Calculated properties

Calculations on tetragonal Cd3Sr5Sb3F7 (P4/nmm) with HSE06 yield a hole Fermi surface complexity factor (HSE06) of 2.8, a HSE06 hole effective mass along the lightest direction of 0.25 mₑ, a min[E_VB1(k) − E_VB2(k)] for the top two valence bands near the VBM (HSE06) of 0.00 eV, an assured HSE06 complexity factor for holes of 2.8 and an assured m*_DOS,h (HSE06) of 0.73 mₑ.